Compound  Space group  Case  Functional  Remark  Result
cubic silicon  Fd-3m  Be interstitial at the interstitial-type Frank partial dislocation, Burgers vector 1/3⟨111⟩, line along ⟨110⟩, fault plane (111), core structure: 5/7 ring, with every atom fourfold, one defect per 15.4 Å of line  r²SCAN  not checked against measurements  (+2/+1) transition level above the bulk valence band maximum for the defect in bulk material 0.14 eV; (+1/0) transition level above the bulk valence band maximum for the defect in bulk material 0.55 eV
cubic gallium arsenide  F-43m  Ga vacancy at the As core of the sessile vacancy-type Frank partial, b = 1/3⟨111⟩, line direction ⟨110⟩, stacking fault on (111), lowest-energy core structure found, one defect per 16.0 Å of dislocation line  r²SCAN  not checked against measurements; includes the potential of a charged line, which depends on the cell  (0/-1) transition level above the bulk valence band maximum for the defect at the dislocation core 0.35 eV